Computed values

| Formula | Symmetry | Method | Remark | Largest local moment [Bohr magnetons] | Magnetic polarization J [T] | Lowest energy among non-FM spin configurations, referenced to FM [meV per magnetic atom] |
|---|---|---|---|---|---|---|
| K3CrF6 | P21/c, #14 | r2SCAN+U | the magnetic order is undecided | 2.41 | 0.22 | 0.0 |